Formula	Space group	System	Functional	Remark	Ballistic conductance ratio G/G_clean (same crystallographic direction)
tantalum(III) nitride	P-6m2, No. 187	free-standing 1.3 nm thick (0001) film, 9 atomic layers thick, Ta-terminated top and bottom, top side covered with 6.7 ordered O adatoms per nm², current in the [1-100] direction at 300 K	PBEsol on rescaled r2SCAN geometries	not checked against measurements; a slightly lower magnetic state may exist; for the clean film: functionals differ widely on its moments	0.893
TaAs	I41md	free-standing 1.17 nm thick (001) film, 8 atomic layers, unlike faces with the top one Ta-terminated, with 8.4 F atoms/nm² adsorbed in an ordered layer on the top face, 300 K, current along the less conductive in-plane <100> axis	r2SCAN	not checked against measurements; for the clean film: a lower magnetic state may have been missed; for the clean film: magnetic here, unlike the bulk, perhaps spuriously	0.786
cobalt monosilicide	P2₁3, No. 198	free-standing 1.75 nm thick (100) film, 32 atomic layers, Co/Si termination on both surfaces, each cut 0.87 Å above the next Co/Si layer, ordered O adlayer on the top surface at 5.2 atoms/nm², T = 300 K, transport along the lower-conductance in-plane <100> direction	PBEsol on rescaled r2SCAN geometries	not checked against measurements; for the clean film: functionals differ widely on its moments	1.06